Simulation summary

Zr2Nb2Cu (I4/mmm) by rev-vdW-DF2 => calculated band gap 0.0 eV
CdHg2ZnS4 (Cm), -1.5% uniaxial strain along [100] by evGW@r2SCAN => calculated band gap 1.4 eV
MgLa2SiO6 (R-3), on the lattice of MgY2SiO6 by HSE06 => calculated band gap 5.4 eV
RbBrF6 (R-3m, No. 166), biaxially strained by +3% in the (10-10) plane by TPSSh => calculated band gap 5.0 eV